Computed values

We ran DFT (PBEsol) on NaLiBaSnO4 [I-4] and found that its longitudinal wave speed c$_L$ in a polycrystal is 4.664 km s⁻¹, its polycrystalline shear wave velocity is 2.432 km s⁻¹ and its θ$_D$ from elastic constants is 330.9 K. We ran PET-OMAD-S (machine-learned potential) on cubic indium phosphide [F-43m, #216] and found that its longitudinal wave speed c$_L$ in a polycrystal is 4.709 km s⁻¹, its polycrystalline shear wave velocity is 2.577 km s⁻¹ and its θ$_D$ from elastic constants is 291.0 K. In the lab, it shows a longitudinal speed of sound of 5.13 km/s (zincblende, 300 K), a transverse speed of sound of 3.103 km/s (zincblende, 300 K, one of two shear modes) and a Debye temperature of 321 K (zincblende, 300 K).